Crystal	Symmetry	Functional	Bulk modulus [GPa]
Ba2SeS	P4/mmm	DFT-PBE	39